Calculated properties

ZrIr2Zn [Fm-3m, #225], (110) surface, t_film = 8.9 Å; DFT-r2SCAN; theoretical band-gap energy: 0.00 eV
Ni3Sn [P63/mmc], Sb substituting for Sn, 1 in 6; DFT-HSE06 (remark: doubtful: it includes the strain energy of another functional's geometry); ΔE_sub: -0.05 eV
Pb3O4 [Pbam, #55], Bi_{Pb} center (site 1 of 2), substituted fraction x = 1/12; DFT-r2SCAN; unit cell dimension a: 6.959 Å; cell length b: 9.984 Å; c-axis length: 3.468 Å; ⟨d_NN⟩ (dopant site, 6-fold coordination): 2.262 Å; per-atom volume change ΔV/V_0: 0.990 %
LaSnSe [I4/mmm, #139], (100) surface, t_film = 4.2 Å; DFT-HSE06; DOS near E_F (about ±0.2 eV): 0.497 states/eV per atom
SrMn2Ge2 [Fmmm, #69]; DFT-HSE06; net magnetization: 1.70 Bohr magnetons per atom
hexagonal YGaO3 [P63cm], Re substituting for Ga, 1 in 6; r2SCAN+rVV10; net μ_spin per cell: 4 μB; max. atomic spin moment m_s: 2.046 μB
Sr3Pt4Zn4 [I-43m, #217]; AM05; DOS near E_F (about ±0.4 eV): 0.371 states/eV per atom
Fr2Na3Br5 [C2/m], (010) surface, 9.3 Å film; DFT-HSE06; theoretical band-gap energy: 4.77 eV
Mo2Si3C5 [Cm, #8]; DFT-HSE06; DOS near E_F (about ±0.4 eV): 0.188 states/eV per atom
Li4OBr2 [I4/mmm], (100) surface, 5.8 Å film; DFT-r2SCAN; ionization potential: 5.86 eV
CuFeSb, (11-20) slab, ≈8 Å thick, Cu → Ag substitution at the outermost Cu sites; DFT-PBEsol; E_vac − E_F: 4.46 eV
Ca3Al2Si2 [Immm, #71], (010) surface, t_film = 11.1 Å; rVV10 (remark: doubtful: it includes the strain energy of another functional's geometry); E_surf: 1.02 J/m²